Simulation summary

Q: What does PBEsol give for Al3Sn (I4/mmm)?
A: The D(E) averaged from about 0.4 eV below to about 0.4 eV above EF is 0.437 states/eV per atom.

Q: What does HSEsol give for HfTiO4 (P-4m2)?
A: The calculated band gap is 3.85 eV.
In the lab, HfTiO4 (orthorhombic, Pbcn) shows an optical gap of 3.42 eV (nanostructure, nanocrystalline sputtered film, allowed indirect transition, optical transmission).

Q: What does PBE give for TaNbRe2 (C2/m)?
A: The D(E) averaged from about 0.4 eV below to about 0.4 eV above EF is 0.575 states/eV per atom.

Q: What does GW (G0W0 from PBE) give for wurtzite AlAs (P63mc)?
A: The calculated band gap is 2.36 eV.
Experimentally, AlAs (F-43m) has a band gap of 2.15 eV (300 K).